{"compound": "As vacancy near the interface of Al₀.₂₅Ga₀.₇₅As strained in-plane to the GaAs(001) lattice", "system": "9.2 Å into the GaAs from interface 1, at a site bonded to 4 Ga", "method": "DFT-HSE06", "remark": "one site in one model; this method missed its lab check", "isotropic 69Ga hyperfine parameter at the most spin-polarized atom in charge state 0 [MHz]": 1763.8}
{"compound": "triniobium aluminide (Nb₃Al)", "space_group": "Pm3̄n", "system": "niobium atoms randomly occupying aluminum lattice sites, 6.2 per 100 lattice sites, or 25% of the Al sites, atoms at rest, averaged over directions", "method": "r²SCAN + Kubo-Greenwood on PBEsol geometries", "remark": "may be somewhat high, as the method gives the perfect crystal a resistivity too", "ρ_res [uOhm cm]": 61.9, "residual resistivity per unit defect concentration [μΩ cm per % of sites]": 9.9}
{"compound": "amorphous hydrogenated silicon carbonitride (a-SiCN:H) containing 21 at.% hydrogen (Si₄₆N₃₂C₂₆H₂₈ model)", "system": "one CH4 molecule, at one cell's bottleneck, in a ring of 10 Si, 6 C and 4 N atoms, centred 1.82 Å from the nearest atom of the undisturbed glass, closest contact H to H 1.73 Å", "method": "PBE0-D3(BJ) on r²SCAN+rVV10 geometries", "remark": "not checked against measurements; the glass is a bond-switching model; for the intact gas, which may also react with the glass; counted from a lower form of the glass", "bottleneck energy of the easiest diffusion path through the glass, relative to the most stable site [eV]": 1.21}
{"compound": "HfOF₂ in the amorphous phase", "system": "reaction HfH3* + F* + H2(g) → HfH4* + HF(g) at a top Hf atom (originally bonded to 6 F), 1.39 nm² cell", "method": "RPBE//r²SCAN+rVV10", "remark": "not checked against measurements; one site of one small amorphous model", "reaction energy of ligand uptake [eV]": 1.55}
{"compound": "SrO-terminated (001) surface of tetragonal SrTiO₃, bare before adsorbing 2.5 HCl per nm²", "system": "1.21 nm² cell", "method": "r²SCAN+rVV10", "Bader charge state (average net charge) of newly added Cl attached to 2 Sr [e]": -0.80, "average Cl–Sr distance for added Cl with 2 bonded Sr neighbours [Å]": 2.949}
{"compound": "silicon–hydrogen bond cleavage by the OH⁻ ion in water for silicon modeled as a Si(SiH₃)₃-H cluster", "system": "2 further explicit waters, etchant at 1 mol/L, an alternative to the lowest path found, associative path", "method": "r²SCAN-D4/SMD//B3LYP-D4", "remark": "this method missed its lab check", "overall free-energy barrier ΔG‡ (25 °C, largest climb from the reactants or any earlier minimum) [kJ mol⁻¹]": 61.0}
{"compound": "a 4-atom Fe cluster on hydroxylated monoclinic HfO2(-111), with 2.3 terminal OH and 2.3 bridging OH per nm²", "system": "lowest heaped or upright form", "method": "r²SCAN+rVV10", "minimum intra-cluster Fe-Fe bond length [Å]": 2.26, "shortest adsorbate–O(surface) distance [Å]": 1.92, "net atomic charge summed over the cluster, Bader method [e]": 0.52, "net spin magnetization of the cluster by Hirshfeld partitioning [μ_B]": 10.7, "E_adh (vs. isolated cluster at its as-adsorbed geometry, positive if bound) [eV]": 3.74}
{"compound": "gaseous InCl(NMe2)", "system": "name: chloro(dimethylamido)indium", "method": "binary-encounter-Bethe (BEB) theory on G0W0 levels//ωB97X-D3(BJ)", "remark": "not checked against measurements", "electron-impact ionisation rate coefficient for Maxwellian electrons at kT = 2 eV [m³/s]": 7.5e-16, "electron-impact ionisation rate coefficient for Maxwellian electrons at kT = 3 eV [m³/s]": 5.1e-15, "electron-impact ionisation rate coefficient for Maxwellian electrons at kT = 5 eV [m³/s]": 2.8e-14, "electron-impact ionisation rate coefficient for Maxwellian electrons at kT = 10 eV [m³/s]": 1.3e-13}
{"compound": "hydroxylated α-cristobalite SiO₂(101) (single silanols, 4.9 OH/nm²)", "system": "band of the O-O stretch of OH bonded to Hf and O (one mode per cell) at the reacting site after the step O-HfCl3* + H2O2 → O-HfCl2(OOH)* + HCl (earlier: HfCl4 binds at O-H and loses Cl as HCl), 1.6 nm² cell", "method": "HSE06-D3(BJ)", "remark": "not checked against measurements; the product may have lower forms", "absolute IR intensity A per cell (E-field perpendicular to the surface) [km/mol]": 10}
{"compound": "monoclinic gallium(III) oxide", "system": "Li_Ga-Zn_Ga pair, charge 0, spin 1/2, on the Ga site with 4 O at a mean 1.84 Å and the Ga site with 4 O at a mean 1.84 Å, about C1 symmetry, nucleus: Li with 4 O at 1.85 to 2.11 Å, part of the defect, 1.93 Å from the atom with the most spin", "method": "r²SCAN on HSE06 geometries", "a_iso(⁷Li) [MHz]": -2.88, "axial component b of the ⁷Li hyperfine tensor (A∥ = A_iso + 2b) [MHz]": 2.19, "CQ(⁷Li) [MHz]": 0.27, "spin-up minus spin-down electron count in the atom's Voronoi cell [electrons]": -0.003}
{"compound": "ligand-exchange pathway from RuH(O)F₃ + BH₃ to RuH₂(O)F₂ + BH₂F in the gas phase", "method": "r²SCAN-D4//ωB97X-D3(BJ)", "remark": "not checked against measurements; a species has a lower, rearranged form", "enthalpy of activation at 298 K (singlet pathway, from separated reactants) [kJ mol⁻¹]": -15.8}
{"compound": "wurtzite GaN", "space_group": "P63mc", "system": "F on N's site next to interstitial H, net spin 0 μB at charge +3 and 1 μB at charge +2", "method": "DFT-r2SCAN", "remark": "one charge is never the lowest (negative U); the pair isn't bound at some charges; this method missed its lab check", "(+3/+2) charge transition level above the VBM [eV]": 1.96, "(+3/+2) charge transition level below the CBM [eV]": 0.40}
{"compound": "interstitial O₂ in amorphous Ga-Zn-O (Ga:Zn = 5:1)", "system": "Fermi level at the conduction band minimum, against O2 gas", "method": "DD-PBE0", "remark": "a learned potential made the glass; not checked against measurements, and a related check on crystals missed; without dispersion", "σ(E_f) across void-adjacent sites for q = 0 [eV]": 0.25, "σ(E_f) across void-adjacent sites for q = -1 [eV]": 0.37, "σ(E_f) across void-adjacent sites for q = -2 [eV]": 0.32}
{"compound": "Si migration along the fcc Cu Σ11 (113)[11̄0] symmetric tilt GB", "method": "DFT-r2SCAN", "remark": "this method missed its lab check", "excess energy of Si on a substitutional site over the most favorable Si configuration there [eV]": 0.00, "excess energy of the Si_Cu–V_Cu defect complex over the most favorable Si state there [eV]": 0.88, "relative energy of the Si interstitial or interstitialcy, referenced to the most stable Si state there [eV]": 1.41}
{"compound": "iridium dioxide (IrO₂)", "space_group": "P4₂/mnm", "system": "vacancy-mediated migration of Mn, on Ir's site, paired with a vacancy of Ir, rich limits set by the pure elements or spontaneous vacancies, ignoring other compounds", "method": "optB86b-vdW on r²SCAN geometries", "remark": "the same calculation in r2SCAN missed its lab check; a saddle isn't fully relaxed; a lower path may be missing; diffusion in real samples may be far faster", "Ir-rich activation energy for diffusion via equilibrium vacancies [eV]": 7.18, "O-rich activation energy for diffusion via equilibrium vacancies [eV]": 4.34}
{"compound": "4H-silicon carbide", "space_group": "P6₃mc", "system": "Ga_Si-Sc_Si pair, 4H polytype, charge -1, spin 1/2, on the hexagonal site of Si and the quasi-cubic site of Si, about Cs symmetry, nucleus: C with 3 Si at 1.82 to 1.85 Å and 1 Sc at 2.10 Å, 3.59 Å from the atom with the most spin, mean of 2 alike", "method": "DD-PBE0 on HSE06 geometries", "¹³C isotropic hyperfine parameter a_iso [MHz]": 2.07, "b(¹³C) (where A∥ = a + 2b) [MHz]": 3.32, "spin-up minus spin-down electron count in the atom's Voronoi cell [electrons]": 0.030}
{"compound": "a-InZnO (In:Zn = 1:2)", "system": "O atom (bonded to 1 In and 3 Zn; 2.84 Å from the defect) at an O vacancy holding one H (charge -1; as H on metal; the missing O was bonded to 4 Zn; nearest metals Zn at 1.8 Å, Zn at 1.8 Å, Zn at 2.0 Å, Zn at 2.1 Å and Zn at 2.9 Å)", "method": "LAK on r²SCAN geometries", "remark": "such values missed their lab check; a learned potential made the glass; it may ionize in a larger cell; metals trap two of the electrons, and in HSE06 such forms are almost never as stable as charge +1", "oxygen-17 quadrupolar coupling C_Q [MHz]": -2.14}
{"compound": "magnesia (MgO)", "system": "Li_Mg, charge +1, spin 1, about Cs symmetry, nucleus: Mg with 6 O at 2.01 to 2.23 Å, 2.23 Å from the atom with the most spin, mean of 2 alike", "method": "r²SCAN on HSE06 geometries", "remark": "HSE06, which gave the structure, may spread the hole too far", "²⁵Mg quadrupolar coupling constant CQ [MHz]": 2.92, "spin-up minus spin-down electron count in the atom's Voronoi cell [electrons]": 0.002}
{"compound": "ruthenium metal (Ru)", "space_group": "P6₃/mmc", "system": "interstitial-substitutional C-F pair, with F replacing Ru and displaced from the ideal lattice site,, 96-site supercell", "method": "PBEsol on rescaled r²SCAN geometries", "remark": "not checked against measurements; may include binding to the vacancy beside F; the interaction reaches far, so further shells and periodic images may matter; only an order of magnitude, with no vibrational entropy", "common logarithm of the equilibrium pair formation constant at 100 °C (pairs over the product of unbound solutes, each normalised per host atom, at infinite dilution)": 12.1, "common logarithm of the equilibrium pair formation constant at 400 °C (pairs over the product of unbound solutes, each normalised per host atom, at infinite dilution)": 6.9}
{"compound": "amorphous In-Zn oxide (In:Zn = 1:1)", "system": "Zn atom (bonded to 4 O at 1.86 to 2.02 Å), defect-free, quenched sample 7", "method": "LAK on r²SCAN geometries", "remark": "such values missed their lab check; a learned potential made the glass", "⁶⁷Zn quadrupolar coupling constant C_Q [MHz]": 26.1}
{"compound": "InP(110) + 5.4 Br/nm² (adsorbed on the bare surface)", "system": "removal of one surface atom as InBr(g), 1.47 nm² cell", "method": "HSE06//r²SCAN+rVV10", "remark": "not checked against measurements; a rebuilt layer, which a real surface needn't reach; an upper bound", "removal energy at the easiest site found, with any ligands taken from the surface [eV]": 2.28}
{"compound": "adsorbate-free Ir (111) facet", "system": "N atom (bonded to C and W, and to Ir of the surface) of intact adsorbed W(NtBu)2(NMe2)2, coverage 0.63 per nm²", "method": "r²SCAN on r²SCAN+rVV10 geometries", "Bader atomic charge q(N) in the electronic ground state [e]": -1.06, "Q_Bader of N (final state, incl. core-hole charge) [e]": -1.07, "Bader electrons gained by the adsorbate upon core-hole creation (overestimates the charge transfer)": 0.83}
{"compound": "cluster of 4 bismuth atoms on adsorbate-free CoSi₂(111) whose surface is a Si-Co-Si trilayer", "system": "unreacted with the surface", "method": "r²SCAN+rVV10", "remark": "this method missed its lab check; a larger cell may hold a lower, longer shape", "energy of the heaped or upright form relative to the flat-lying form [eV]": 1.07}
{"compound": "HfO₂/SiO₂ dielectric stack on the (001) surface of Si₀.₇₅Ge₀.₂₅ constrained in plane to the Si lattice constant", "system": "O atom (bonded to 3 Si at 1.78 to 1.90 Å; 2.3 Å from the defect's centre; 1.8 Å into the amorphous SiO2 from the Si0.75Ge0.25/SiO2 interface at the channel's upper face) at a Si dangling bond (backed by one Ge, one O and one Si) with added O (charge +1; 0.2 Å into the Si0.75Ge0.25 from the Si0.75Ge0.25/SiO2 interface at the channel's upper face) in a stack", "method": "DFT-HSE06", "remark": "one small model of the interface; the alloy is an ordered stand-in; the defect has rebonded away from its first site", "ground-state IAO charge of O [e]": -0.83}